DFT results

Crystal	Space group	System	Functional	Remark	Result	experiment
Ge₂STe	P4/mmm	-	SevenNet-l3i5 (machine-learned potential)	-	formation energy per atom -0.06 eV atom⁻¹	-
BiCuOSe	P4/nmm	under 2.5 GPa	r2SCAN	without LO-TO splitting	ω_max(Γ) 433 1/cm	-
Br₃FMg₂	-	two-dimensional structure	rev-vdW-DF2	doubtful	electron affinity (EA) 4.06 eV	-
Pb₃Se₄Sn	P4/mmm	+1.6% uniaxial deformation along [110]	HSE06	-	calculated band gap 0.42 eV	-
chalcopyrite AgAlTe₂	-	-	r2SCAN	-	crystal density 5.278 g/cm^3; mean NN distance 2.675 Å; unit cell dimension a 6.369 Å; c 12.10 Å; average of the 4 shortest interatomic distances from the Al site 2.634 Å	a = 6.309, c = 11.85 Å (chalcopyrite, 298 K)
MoO₄W	Cm	under 2 GPa	r2SCAN+rVV10	doubtful	electron band mass 0.64 m_e	-
SrSc2ZrO6	P4/mmm	-	PBEsol	-	atomic volume 12.4 Å³/atom	-
antiperovskite CCo₃Zn	-	in the MgCo₃C lattice	LDA	-	electronic DOS in a window of about ±0.2 eV centered on the Fermi energy 0.872 states/eV per atom; spin polarization around the Fermi energy -41.08 %; maximum local spin moment 0.295 μ_B	-